Compound  System  Method  Remark  Result
amorphous In-Ga-Zn-O (In:Ga:Zn = 5:1:6)  O atom (bonded to 2 In, 1 Ga and 1 Zn; 2.90 Å from the defect) at an O vacancy holding two H (charge 0; as two H on metals; the missing O was bonded to 3 In; nearest metals In at 2.0 Å, In at 2.4 Å, In at 2.5 Å, In at 2.6 Å and In at 3.1 Å)  r2SCAN  such values missed their lab check; a learned potential made the glass; includes a lasting rearrangement of the glass; the sign means little, as η is near 1  ¹⁷O C_Q -1.53 MHz; EFG asymmetry parameter η 0.96
amorphous In-Ga-Zn-O (In:Ga:Zn = 2:1:2)  O atom (bonded to 2 In and 1 Ga; 3.28 Å from the defect) at an O vacancy (charge 0; the missing O was bonded to 2 In, 1 Ga and 1 Zn; nearest metals Zn at 1.5 Å, In at 1.9 Å, Ga at 2.5 Å, In at 2.6 Å and Zn at 3.1 Å)  LAK on r²SCAN geometries  such values missed their lab check; a learned potential made the glass  ¹⁷O C_Q 4.84 MHz
amorphous InGaZnO4 of low density (4.75 g/cm³)  O atom (bonded to 3 In at 2.07 to 2.08 Å), defect-free, quenched sample 5  HSE06 on r²SCAN geometries  such values missed their lab check; a learned potential made the glass  ¹⁷O C_Q 3.84 MHz
amorphous In-Ga-Zn-O (In:Ga:Zn = 2:1:1)  O atom (bonded to 2 In, 1 Ga and 1 Zn at 1.91 to 2.20 Å), defect-free, melt-quenched sample 1  r²SCAN with semicore states  such values missed their lab check; a learned potential made the glass; the sign means little, as η is near 1  ¹⁷O C_Q 1.17 MHz
In2O3 with an amorphous structure  O atom (bonded to 4 In; 3.69 Å from the defect) at an O vacancy (charge 0; the missing O was bonded to 4 In; nearest metals In at 2.0 Å, In at 2.0 Å, In at 2.4 Å, In at 2.7 Å and In at 4.0 Å)  r2SCAN  such values missed their lab check; a learned potential made the glass; it may ionize in a larger cell  ¹⁷O C_Q -1.89 MHz; EFG asymmetry parameter η 0.27
Ga2O3 with an amorphous structure  O atom (bonded to 3 Ga; 3.56 Å from the defect) at interstitial H (charge +1; as a hydroxyl; nearest metals Ga at 2.4 Å, Ga at 2.5 Å, Ga at 2.6 Å, Ga at 2.6 Å and Ga at 2.7 Å)  HSE06 on r²SCAN geometries  such values missed their lab check; a learned potential made the glass  ¹⁷O C_Q 5.17 MHz
amorphous In-Ga-Zn oxide (In:Ga:Zn = 3:1:2)  O atom (of a hydroxyl; neighbours Zn at 2.08 Å (which has 4 O), In at 2.24 Å (6 O), In at 2.24 Å (5 O); H at 0.971 Å; 0.97 Å from the defect) at interstitial H (charge -1; as a hydroxyl; nearest metals Zn at 2.4 Å, Zn at 2.4 Å, In at 2.6 Å, In at 2.7 Å and In at 2.9 Å)  LAK on r²SCAN geometries  such values missed their lab check; a learned potential made the glass; the structure isn't a minimum in HSE06; it may ionize in a larger cell; metals trap two of the electrons, and in HSE06 such forms are almost never as stable as charge +1; includes a lasting rearrangement of the glass  ¹⁷O C_Q -6.60 MHz; EFG asymmetry parameter η 0.28
amorphous In-Ga-Zn-O (In:Ga:Zn = 1:2:1)  O atom (bonded to 3 Ga; 3.35 Å from the defect) at an O vacancy (charge 0; the missing O was bonded to 2 Ga and 1 Zn; nearest metals Ga at 1.5 Å, Ga at 1.6 Å, Zn at 2.1 Å, Zn at 3.4 Å and Ga at 3.5 Å)  r2SCAN  such values missed their lab check; a learned potential made the glass  ¹⁷O C_Q 5.72 MHz; EFG asymmetry parameter η 0.12
amorphous In-Ga oxide (In:Ga = 3:1)  O atom (bonded to 2 In and 1 Ga at 1.88 to 2.10 Å), defect-free, quenched sample 4  HSE06 on r²SCAN geometries  such values missed their lab check; a learned potential made the glass  ¹⁷O C_Q 6.45 MHz
amorphous Ga-Zn-O with Ga:Zn = 1:5  O atom (bonded to 1 Ga and 3 Zn; 3.35 Å from the defect) at an O vacancy holding one H (charge +1; as H on metal; the missing O was bonded to 4 Zn; nearest metals Zn at 1.7 Å, Zn at 2.1 Å, Zn at 2.7 Å, Zn at 2.7 Å and Ga at 3.2 Å)  LAK on r²SCAN geometries  such values missed their lab check; a learned potential made the glass  ¹⁷O C_Q -2.07 MHz
amorphous In-Zn oxide (In:Zn = 1:2)  O atom (bonded to 1 In and 2 Zn; to 2 In and 2 Zn without the defect; 3.87 Å from the defect) at interstitial H (charge +1; as a hydroxyl; nearest metals Zn at 2.4 Å, Zn at 2.6 Å, Zn at 2.6 Å, In at 2.7 Å and In at 2.8 Å)  LAK on r²SCAN geometries  such values missed their lab check; a learned potential made the glass  ¹⁷O C_Q 2.03 MHz
amorphous In-Zn-O with In:Zn = 1:3  O atom (bonded to 2 In and 1 Zn; 3.55 Å from the defect) at an O vacancy holding one H (charge -1; as H on metal; the missing O was bonded to 2 In and 2 Zn; nearest metals Zn at 1.8 Å, In at 2.0 Å, In at 2.3 Å, Zn at 2.4 Å and Zn at 3.3 Å)  HSE06 on r²SCAN geometries  such values missed their lab check; a learned potential made the glass; it may ionize in a larger cell; metals trap two of the electrons, and in HSE06 such forms are almost never as stable as charge +1  ¹⁷O C_Q 5.00 MHz
amorphous In-Ga-Zn oxide (In:Ga:Zn = 2:2:1)  O atom (bonded to 1 In, 2 Ga and 1 Zn; 3.06 Å from the defect) at interstitial H (charge -1; as a hydroxyl; nearest metals Zn at 2.3 Å, Zn at 2.4 Å, Ga at 2.7 Å, Zn at 2.7 Å and Ga at 2.7 Å)  LAK on r²SCAN geometries  such values missed their lab check; a learned potential made the glass; the structure isn't a minimum in HSE06; metals trap two of the electrons, and in HSE06 such forms are almost never as stable as charge +1  ¹⁷O C_Q 2.64 MHz
amorphous In-Ga-Zn oxide (In:Ga:Zn = 1:1:2)  O atom (bonded to 1 Ga and 2 Zn at 1.81 to 1.96 Å), defect-free, quenched sample 2  LAK on r²SCAN geometries  such values missed their lab check; a learned potential made the glass  ¹⁷O C_Q 4.52 MHz
amorphous In-Ga oxide (In:Ga = 1:1)  O atom (bonded to 3 In; 3.97 Å from the defect) at interstitial H (charge +1; as a hydroxyl; nearest metals In at 2.7 Å, In at 2.7 Å, In at 2.7 Å, Ga at 3.0 Å and In at 3.3 Å)  HSE06 on r²SCAN geometries  such values missed their lab check; a learned potential made the glass  ¹⁷O C_Q 4.95 MHz
amorphous In-Ga-Zn-O (In:Ga:Zn = 4:1:1)  O atom (bonded to 2 In and 2 Ga; 3.16 Å from the defect) at an O vacancy (charge +2; the missing O was bonded to 2 In and 2 Ga; nearest metals Ga at 2.2 Å, In at 2.3 Å, In at 2.5 Å, Ga at 2.8 Å and Zn at 3.3 Å)  HSE06 on r²SCAN geometries  such values missed their lab check; a learned potential made the glass; includes a lasting rearrangement of the glass  ¹⁷O C_Q -1.85 MHz
amorphous In-Ga-Zn-O (In:Ga:Zn = 1:1:4)  O atom (bonded to 1 Ga and 3 Zn at 1.86 to 2.06 Å), defect-free, melt-quenched sample 4  LAK on r²SCAN geometries  such values missed their lab check; a learned potential made the glass  ¹⁷O C_Q -2.34 MHz
amorphous In-Zn oxide (In:Zn = 1:1)  O atom (bonded to 1 In and 3 Zn; 3.38 Å from the defect) at interstitial H (charge -1; as a hydroxyl; nearest metals Zn at 2.5 Å, Zn at 2.5 Å, Zn at 2.6 Å, In at 2.6 Å and In at 2.6 Å)  HSE06 on r²SCAN geometries  such values missed their lab check; a learned potential made the glass; metals trap two of the electrons, and in HSE06 such forms are almost never as stable as charge +1  ¹⁷O C_Q 2.08 MHz
amorphous In-Ga-Zn-O (In:Ga:Zn = 1:3:2)  O atom (bonded to 2 In and 1 Ga at 1.82 to 2.10 Å), defect-free, melt-quenched sample 1  HSE06 on r²SCAN geometries  such values missed their lab check; a learned potential made the glass  ¹⁷O C_Q 5.63 MHz